First-principles data

| crystal | space group | case | functional | volume per atom [Å³ per atom] |
|---|---|---|---|---|
| InGa6Sb7 (indium gallium antimonide) | R3m | +1% uniaxial strain parallel to [11-20] | r²SCAN | 30 |
| Si2C | P-3m1 | - | GGA-PBE | 15 |
| MgCd2SeTe2 | P3m1 | -0.8% uniaxial strain parallel to [1-100] | PET-OMat-S (machine-learned potential) | 33 |
| In3PAsSb | Imm2 | - | revPBE+D3(BJ) | 30 |